Mo4As3P (space group Pm)
functional: r2SCAN
mean distance from As to its 8 nearest neighbours: 2.678 Å
mean distance from P to its 8 nearest neighbours: 2.630 Å

Ba2Ca2Cd2AsPBi2 (space group Cm)
functional: HSE06
mean distance from As to its 8 nearest neighbours: 3.125 Å
mean distance from P to its 8 nearest neighbours: 3.090 Å